First-principles data

Task: estimate the DFT-r2SCAN result for CsBaCrO3 (space group Cmce).
Answer: net magnetic moment μ 0.50 μB per atom

Task: estimate the DFT (LDA) result for NiS (space group Fm-3m) (+4.5% uniaxial strain along [111], other dimensions held).
Answer: net magnetic moment μ 0.00 μB per atom

Q: What does DFT-PBEsol give for Bi2FeAlO6 (space group R3) (remark: not the ground state)?
A: The net magnetic moment μ is 0.50 μB per atom.

Task: estimate the DFT-r2SCAN result for KSc2CrF10 (space group Pmma).
Answer: net magnetic moment μ 0.00 μB per atom

Task: estimate the DFT-PBE result for Mn5FeSn2 (space group Amm2).
Answer: net magnetic moment μ 1.31 μB per atom

Q: What does PBE+U give for LaFeGa2O6 (space group I-42m)?
A: The net magnetic moment μ is 0.50 μB per atom.

Task: estimate the DFT-r2SCAN result for CoNi2Al3 (space group P4/mmm) (+2% biaxial strain in the (001) plane).
Answer: net magnetic moment μ 0.13 μB per atom

Q: What does revPBE give for Cr2AlNbSe6 (space group R3) (+1.5% biaxial strain in the (0001) plane, other dimensions held)?
A: The net magnetic moment μ is 0.40 μB per atom.

Q: What does DFT-PBEsol give for β-manganese dioxide (space group P4_2/mnm) (-2.4% biaxial strain parallel to (001))?
A: The net magnetic moment μ is 0.00 μB per atom.

Task: estimate the DFT-r2SCAN result for LiMnVF6 (space group P42nm) (-2.25% biaxial strain in the (110) plane).
Answer: net magnetic moment μ 0.78 μB per atom

Task: estimate the vdW-DF result for CoPtNi2 (space group R-3m).
Answer: net magnetic moment μ 0.86 μB per atom

Task: estimate the DFT-PBEsol result for WNiAl2 (space group Fm-3m) (on the lattice of NbNiAl2).
Answer: net magnetic moment μ 0.00 μB per atom